1. Zn2HgMgS4 (I-42m): MACE-MPA-0 (machine-learned potential) lowest zone-center optical phonon frequency (negative if imaginary) 53.88 cm^-1
2. BiAsSe3 (P21/m): PET-MAD-S 1.6 (machine-learned potential) lowest zone-center optical phonon frequency (negative if imaginary) -28.02 cm^-1
3. HgSn2Pb3S6 (C2/m): PBEsol lowest zone-center optical phonon frequency (negative if imaginary) 17.03 cm^-1
4. BaSc2FeO6 (R-3): PET-OMat-S (machine-learned potential) lowest zone-center optical phonon frequency (negative if imaginary) -39.51 cm^-1
5. Nb2TaCN2 (P3m1): PET-OMat-S (machine-learned potential) lowest zone-center optical phonon frequency (negative if imaginary) 129.0 cm^-1
6. Pd2ZrPb3 (Fmm2): HSE06 lowest zone-center optical phonon frequency (negative if imaginary) 47.12 cm^-1
7. In2GaPAs2 (Imm2): MACE-MPA-0 (machine-learned potential) lowest zone-center optical phonon frequency (negative if imaginary) 59.96 cm^-1
8. tetragonal CHN, at 1 GPa: rVV10 lowest zone-center optical phonon frequency (negative if imaginary) 245.4 cm^-1
9. Ga2Se2Te (R3m): rVV10 lowest zone-center optical phonon frequency (negative if imaginary) -70.77 cm^-1
10. Al2ZrN (Cmmm): r2SCAN lowest zone-center optical phonon frequency (negative if imaginary) 194.7 cm^-1
11. Ru5InAl4 (P4/mmm): PET-OMAD-S (machine-learned potential) lowest zone-center optical phonon frequency (negative if imaginary) 74.30 cm^-1
12. C9H6FeO8 (P-1): rVV10 lowest zone-center optical phonon frequency (negative if imaginary) 35.65 cm^-1
13. Al3PtCo2 (P4/mmm): PBEsol lowest zone-center optical phonon frequency (negative if imaginary) 79.50 cm^-1
14. PdCo2Fe3 (P-3m1): MACE-MPA-0 (machine-learned potential) lowest zone-center optical phonon frequency (negative if imaginary) 126.2 cm^-1
15. hexagonal tantalum diboride, +3.6% uniaxial strain along [11-20]: r2SCAN lowest zone-center optical phonon frequency (negative if imaginary) 350.2 cm^-1
16. C8H10N2O3 (Cc), at 2 GPa: rVV10 lowest zone-center optical phonon frequency (negative if imaginary) 62.06 cm^-1
17. Ag4Al5 (P-1): PBEsol lowest zone-center optical phonon frequency (negative if imaginary) 72.87 cm^-1
18. Heusler AlFe2V, +0.5% biaxial strain in the (001) plane: r2SCAN lowest zone-center optical phonon frequency (negative if imaginary) 250.6 cm^-1
19. hexagonal hafnium diboride, +3% uniaxial strain along [0001]: AM05 lowest zone-center optical phonon frequency (negative if imaginary) 436.5 cm^-1
20. C20H14N2S6 (P21/c), at 1.5 GPa: HSE06+D3(BJ) lowest zone-center optical phonon frequency (negative if imaginary) 38.12 cm^-1
21. SnGe3 (P-4m2): r2SCAN lowest zone-center optical phonon frequency (negative if imaginary) 67.84 cm^-1
22. Si8H19AlCl2N2 (P21): rVV10 lowest zone-center optical phonon frequency (negative if imaginary) 24.54 cm^-1
23. ZnScInO4 (R3m): PBEsol lowest zone-center optical phonon frequency (negative if imaginary) 79.27 cm^-1, relative permittivity εr (electronic contribution, averaged over directions) 4.652, n_avg (long-wavelength limit, mean over directions) 2.157
24. Cu2Ag3Co2 (C2/m): EAM (force field) lowest zone-center optical phonon frequency (negative if imaginary) 91.00 cm^-1